Simulation summary

1. half-Heusler MgAuSn: DFT (r2SCAN) mean interband ε2 from 800 to 2500 nm 13
2. Pr₃WO₆(BO₃) (space group No. 173): DFT (r2SCAN) mean Bader basin volume (Pr) 16.8 Å³, mean Bader basin volume (W) 9.0 Å³, mean Bader basin volume (B) 1.4 Å³, mean Bader basin volume (O) 13.9 Å³
3. Hf₂ZrPt₄Sb₄ (space group No. 121): DFT (r2SCAN) bulk modulus 126 GPa
4. Np₂O₂S (space group No. 164): DFT (r2SCAN) volume 18.3 Å³/atom
5. CePdCuGe2 (space group I-4m2): DFT (r2SCAN) mean Bader basin volume (Ce) 20.8 Å³, mean Bader basin volume (Pd) 19.3 Å³, mean Bader basin volume (Cu) 14.3 Å³, mean Bader basin volume (Ge) 18.8 Å³
6. AgTaS₃ (space group No. 62): DFT (r2SCAN) energy above hull 32 meV/atom, cohesive energy 4.72 eV/atom, density 5.55 g/cm³, formation energy with spin-orbit coupling -0.776 eV/atom; vs lab value: AgTaS3 (phase not stated): density 6.82 g/cm³ (orthorhombic, layered)
7. BaPtGe3 (space group I4mm): DFT (r2SCAN) mean interband ε2 from 800 to 2500 nm 29
8. BaYAgTe₃ (space group No. 11): r²SCAN+rVV10 electron density of states mass 0.73 m_e, effective density of conduction states at 300 K 1.6e+19 per cm³, distance to the next conduction band 0.39 eV, hole mass 0.59 m_e, hole density of states mass 0.81 m_e, effective density of valence states at 300 K 1.8e+19 per cm³
9. Li2NiSi3 (space group P63/mmc): DFT (r2SCAN) permittivity at 633 nm (ε1) 2.6, permittivity at 633 nm (ε2) 34
10. Sc₃CoSn (space group No. 194): DFT (r2SCAN) (remark: metallic, and in good metals electrons carry most of the heat) bulk over shear modulus 1.54, longitudinal sound speed 5.16 km/s, transverse sound speed 3.05 km/s, mean sound speed 3.37 km/s, Debye temperature 365 K, minimum lattice thermal conductivity 0.83 W/(m K)
11. CoCrGeO₆ (space group No. 102): r²SCAN+U plasma frequency 0.52 eV, rms Fermi velocity 1.22 ×10⁵ m/s, resistivity times mean free path 234 ×10⁻¹⁶ Ω m², lowest plasma frequency 0.34 eV, highest plasma frequency 0.59 eV, resistivity times mean free path along best axis 182 ×10⁻¹⁶ Ω m²
12. FrCuMgSe₂ (space group No. 67): r²SCAN+rVV10 distance to the next valence band 0.11 eV
13. YCrFeSi₂ (space group No. 119): DFT (r2SCAN) energy of formation -0.54 eV/atom
14. BaFe2AsP (space group I4mm): DFT (r2SCAN) field gradient Vzz (As) -0.74 ×10²¹ V/m², field gradient's asymmetry (As) 0.97, quadrupole coupling size (As) 5.60 MHz, highest NQR line (As) 3.21 MHz, field gradient Vzz (P) -0.39 ×10²¹ V/m², field gradient's asymmetry (P) 0.54
15. Cu₅Ge (space group No. 155): DFT (r2SCAN) (remark: metallic, and in good metals electrons carry most of the heat) electronic thermal conductivity by Wiedemann Franz at 300 K 80 W/(m K), bulk over shear modulus 3.40, longitudinal sound speed 4.84 km/s, transverse sound speed 2.22 km/s, mean sound speed 2.50 km/s, Debye temperature 326 K, minimum lattice thermal conductivity 0.98 W/(m K)
16. Li₃PtO₄ (space group No. 13): hybrid DFT (HSE06) sizes of the largest moments within atomic spheres (Pt) 0.34 μB, sizes of the largest moments within atomic spheres (O) 0.20 μB
17. Sr₅BiNi₂O₁₀ (space group No. 139): r²SCAN+U states at the Fermi level per eV per atom of its element (Sr 4d) 0.009, states at the Fermi level per eV per atom of its element (Bi 6s) 0.11, states at the Fermi level per eV per atom of its element (Bi 6p) 0.032, states at the Fermi level per eV per atom of its element (Ni 3d) 0.16, states at the Fermi level per eV per atom of its element (O 2p) 0.20
18. MgRhAu (space group No. 8): DFT (r2SCAN) resistivity times mean free path along worst axis 14.3 ×10⁻¹⁶ Ω m²
19. TlCeP₂S₇ (space group No. 14): r²SCAN+rVV10 shifted to the HSE06 gap refractive index at long wavelengths 2.20, electronic permittivity 4.82, refractive index at 589 nm 2.25, birefringence at long wavelengths 0.044, birefringence at 589 nm 0.050, Abbe number 29
20. Ni₇UO₂(BO₄)₂(BO₃)₂ (space group No. 58): hybrid DFT (HSE06) sizes of the largest moments within atomic spheres (Ni) 1.70 μB, sizes of the largest moments within atomic spheres (O) 0.13 μB
21. Sc₂CoAu (space group No. 123): DFT (r2SCAN) sizes of spin moments (with spin-orbit coupling, Sc) 0.18 μB, sizes of spin moments (with spin-orbit coupling, Co) 1.46 μB
22. Lu₃BiO₃ (space group No. 12): DFT (r2SCAN) mean Bader charge (Lu) 2.02 e, mean Bader charge (Bi) -1.67 e, mean Bader charge (O) -1.47 e
23. YAu₄ (space group No. 87): DFT (r2SCAN) nearest neighbours (Au–Au) 2.98 Å, nearest neighbours (Y–Au) 3.00 Å
24. LaNiRhAl₂ (space group No. 129): DFT (r2SCAN) reflectance (450 nm) 56 %, reflectance (550 nm) 58 %, reflectance (633 nm) 55 %, reflectance (650 nm) 55 %